Calculations on a Ga atom (with a share of the trapped electrons; neighbours O at 1.87, 1.87 and 1.98 Å; nearest metal In at 2.60 Å; 1.51 Å from the defect) at an O vacancy holding one H (charge -1; as H on metal; the missing O was bonded to 2 In and 1 Ga; nearest metals Ga at 1.5 Å, In at 1.8 Å, In at 2.3 Å, Zn at 3.1 Å and Zn at 3.2 Å) in a-InGaZnO4 (cooling rate 3 K/ps) with r2SCAN (remark: a learned potential made the glass; it may ionize in a larger cell; metals trap two of the electrons, and in HSE06 such forms are almost never as stable as charge +1) yield a gain of s electrons in the atom's sphere (relative to the same atom without the defect) of 0.09.